According to HISS, CaPtSn [P4/nmm] has a calculated band gap of 0.00 eV.